DFT results

1. cubic RuTi (Pm3̄m), interstitial C (Cᵢ), energetically preferred site, surrounded by 2 Ru and 4 Ti, C chemical potential from diamond: RPBE on rescaled r2SCAN geometries (remark: not checked against measurements) energy of solution ΔE_sol (ZPE not included) 1.27 eV
2. Ga-Zn-O in the amorphous phase (Ga:Zn at. ratio 2:1), Ga atom (bonded to 4 O; 2.52 Å from the defect) at an O vacancy holding one H (charge +1; as H on metal; the missing O was bonded to 2 Ga and 1 Zn; nearest metals Ga at 1.7 Å, Zn at 2.0 Å, Ga at 2.5 Å, Zn at 2.9 Å and Ga at 3.1 Å): DFT (r2SCAN) (remark: such values missed their lab check; a learned potential made the glass; includes a lasting rearrangement of the glass) ⁷¹Ga quadrupolar coupling constant C_Q 25.0 MHz, electric field gradient asymmetry parameter 0.72
3. cubic SrTiO₃ (Pm-3m) containing 2.1×10²¹ cm⁻³ substitutional La on Sr sites (12.5% site fraction), neutral dopants in a periodic supercell, undoped r2SCAN lattice parameters, without SOC: LAK on r2SCAN geometries (remark: not checked against measurements; forms that distort the whole host were lower) number of free electrons per dopant atom 1
4. gaseous Cr(CO)4(PF3), name: tetracarbonyl(trifluorophosphine)chromium: PBE0-D3(BJ)//ωB97X-D3(BJ) (remark: not checked against measurements; a ground state's spin is unsure) adiabatic ionization energy (AIE) 7.98 eV
5. gas-phase abstraction Rh(C2H4)2(acac) + O → Rh(CH3C(O)CHC(CH2)O)(C2H4)2 + OH, acac: acetylacetonate: r2SCAN-D4//ωB97X-D3(BJ) (remark: the same calculation in ωB97M-V missed its lab check on transition metals' reaction enthalpies) enthalpy change of the reaction at 298 K -63.4 kJ mol⁻¹
6. cubic NiAl (nickel monoaluminide) (Pm3̄m), vacancy-mediated migration of Cd, substitutional on the Ni site, paired with V_Ni: RPBE on r2SCAN geometries (remark: not checked against measurements) vacancy–solute binding energy, positive for attraction 0.12 eV
7. a-HfO₂ (6.7 F/nm²), N atom (bonded to N) of intact adsorbed N2O, adsorbed at a surface density of 0.84 × 10¹⁴ per cm²: HSE06 ΔSCF on r2SCAN+rVV10 geometries (remark: not checked against measurements; one small patch, and a learned potential made the glass; the surface is metastable, as it has a lower form; less sure, as electrons probably drifted into a level that the hole pulls down) BE(N 1s) − BE(N 1s, N bonded to N in N₂O gas) -0.21 eV
8. bilayer of ZrSSe (S-Zr-Se from the bottom) midway between AbC AcB and AbC BaC stacking, stacking listed bottom to top, anions in uppercase: HSE06-D3(BJ) on r2SCAN+rVV10 geometries (remark: not checked against measurements; sensitive to the layer spacing, which this method didn't relax) energy measured from that of the AbC AcB stacking sequence 20.38 meV per unit cell
9. Ge–Si oxidation reaction between ClO⁻ and the Ge(SiH₃)₃–SiH₃ molecular cluster model of SiGe in aqueous solution, with 3 extra explicit solvent waters and 1 molar etchant, an alternative (concerted oxidation) to the lowest-lying pathway found: PBE0-D3(BJ)/SMD//B3LYP-D4 (remark: this method missed its lab check; only the oxidant's O transfer was searched, and its Cl transfer may be much faster; ωB97M-V's barriers for Ge and SiGe are far above those from measured etch rates) maximum Gibbs energy rise from the reactants or any minimum to a later transition state at 25 °C 58.7 kJ mol⁻¹
10. α-aluminum(III) oxide (R3̄c), C–Ga complex (C_O–Ga_Al), charge +3, C1 symmetry, local vibrational mode: the 2nd highest of 2, an asymmetric O-C-O stretch: DFT (r2SCAN) fraction of the mode's kinetic energy localized on the defect's C atom 0.55, fraction of the mode's kinetic energy on one O atom 1.43 Å from the defect C atom 0.23, fraction of the mode's kinetic energy on one O atom 1.41 Å from the defect C atom 0.06, vibration angle of the defect's C atom with respect to the c-axis 69 degrees
11. the reaction cyclo[CCCH2CH2CCCHCH]* + O* → cyclo[CCCH2CHCCCHCH]* + OH* on Ir(100): optB88-vdW//rev-vdW-DF2 (remark: the same calculation in rev-vdW-DF2 missed its lab check) barrier height from the separately adsorbed reactants 1.21 eV
12. α-cristobalite SiO₂(101) surface with 4.9 single silanols/nm², etch step (*NH)(*O)2SiF + HF(g) + H2O(g) → (*NH)(*O)SiF2 + *OH + H2O(g) (HF breaking the Si-O back bond, with H2O as the proton's relay; NH in place of one of the site's O neighbours), periodic slab with a lateral area of 1.63 nm²: transition-state theory on rev-vdW-DF2//r2SCAN+rVV10 (remark: r2SCAN+rVV10 missed its lab check on barriers; the products lie above the transition state) decadic logarithm of the barrier-crossing rate constant in s⁻¹ from the adsorbed state at 25 °C -10.5, decadic logarithm of the barrier-crossing rate constant in s⁻¹ from the adsorbed state at 250 °C -1.1, decadic logarithm of the barrier-crossing rate constant in s⁻¹ from the adsorbed state at 600 °C 3.9
13. amorphous Ga-Zn oxide (Ga:Zn = 1:2), O atom (bonded to 1 Ga and 2 Zn; 2.62 Å from the defect) at an O vacancy holding two H (charge 0; as two H on metals; the missing O was bonded to 1 Ga and 3 Zn; nearest metals Ga at 1.7 Å, Zn at 2.2 Å, Zn at 2.4 Å, Zn at 2.5 Å and Zn at 3.3 Å): DFT (r2SCAN) (remark: not checked against measurements; a learned potential made the glass; includes a lasting rearrangement of the glass; with the core hole its sign may differ) initial-state O 1s core-level shift (CLS) from the mean O binding energy in the defect-free film -0.28 eV, initial-state ΔBE(O 1s) vs. the same atom without the defect 0.14 eV
14. the reaction Al(CH3CH(CH2)CH3)3* → Al(CH3CH(CH2)CH3)2* + CH3CH(CH2)CH3* on Al-terminated θ-CuAl2(001) precovered with 7.1 Cl per nm², 1.83 nm² cell: harmonic transition-state theory on r2SCAN+rVV10//rev-vdW-DF2 (remark: the same calculation in rev-vdW-DF2 missed its lab check on clean surfaces' barriers; the surface itself rearranges; the layer rearranges into a higher form than its reference, and a lower one may exist; any barrier to entering the layer is left out; may be too fast, as any rise to the separated fragments isn't counted) log10 of the reactive sticking coefficient at 300 °C, neglecting site blocking by the layer -10.4
15. stepped (0001̄) surface of 4H-SiC (bilayer step height), all other surface sites capped by H, reaction H(g) + F* → HF(g) (abstraction by a radical) at a surface Si atom at a step's edge, neighbouring Si site occupied by H, cell area 2.62 nm²: RPBE//r2SCAN+rVV10 (remark: r2SCAN+rVV10 missed its lab check on barriers) activation energy from the adsorbed state 1.21 eV, ETS − E(separated reactants) 1.29 eV, Ea,rev (from adsorbed products) 1.19 eV, maximum uphill energy along the full pathway through desorption, from any state to any later one 1.29 eV
16. cubic Dy₂O₃ (dysprosium sesquioxide) (Ia3̄), interstitial K (Kᵢ), under the most favourable growth conditions for the dopant, Δμ_K = 0 eV relative to the elemental phase: r2SCAN with HSE06 band edges (remark: a lower state may be missing; the guest's 4f shell is frozen; not checked against measurements) defect formation energy at the valence band maximum (q = +1) -0.61 eV, defect formation energy at the valence band maximum (q = -1) 9.35 eV, formation energy ΔEf with the Fermi level at the center of the bandgap 2.12 eV